* intermetallic ScAl in Pm-3m, bound H–vacancy pair, with the vacancy on the Al site,: PBEsol on rescaled r2SCAN geometries (remark: not checked against measurements) log10 of the vacancies per host atom needed to trap half of the H (100 °C) -8.5, log10 of the vacancies per host atom needed to trap half of the H (400 °C) -5.0, log10 of the vacancies per host atom needed to trap half of the H (800 °C) -3.3